[SOGGA] Bi4O10SiSn (Cm) (remark: doubtful: it includes the strain energy of another functional's geometry): energy of mixing ΔE_mix (reference states: Bi2SnO5 and Bi2SiO5, both in space group Cmc21) = 8.471 meV per atom